{"compound": "CdZnHgBeS₄", "space_group": "Cm", "method": "HSE06 hybrid DFT", "average distance from the Be site to its 4 nearest neighbors [Å]": 2.173}
{"compound": "BeCa₃Ge₆", "space_group": "Pm", "method": "r2SCAN meta-GGA", "average distance from the Be site to its 4 nearest neighbors [Å]": 2.495}
{"compound": "Zn₃BeS₃Se", "space_group": "Cm", "method": "DFT (PBEsol)", "average distance from the Be site to its 4 nearest neighbors [Å]": 2.190}
{"compound": "Cd5BeS5Se", "space_group": "Cm", "method": "r2SCAN meta-GGA", "average distance from the Be site to its 4 nearest neighbors [Å]": 2.250}
{"compound": "Hg₄ZnBeS₂Se₄", "space_group": "Cm", "method": "HSE06 hybrid DFT", "average distance from the Be site to its 4 nearest neighbors [Å]": 2.200}